Computed values

- substrate-free ZrO2 film 6 cation layers thick, cut parallel to the (110) plane of the tetragonal P42/nmc crystal, indices for (a, b, c) = (3.6, 3.6, 5.2) Å, substitutional NH on O sites, 1 per 26 Å² on each side: HSE06 on r2SCAN+rVV10 geometries (remark: not checked against measurements; the bare film is only metastable; it may have no barrier to the lower form; only metastable) reaction energy relative to the bare film per O replaced by NH, with NH3 consumed and H2O released (negative if favorable) 0.928 eV